DFT results

MoHCp(CO)3 adsorbed on Mo(110) precovered with 9.1 NH per nm², periodic surface cell of 1.75 square nanometres
functional: rev-vdW-DF2
remark: an adsorbed state may be short-lived; it may split as it lands; the layer has a lower arrangement that the search missed
longest C-O bond length within the adsorbate: 1.30 Å
Mo-H bond length within the adsorbate: 1.96 Å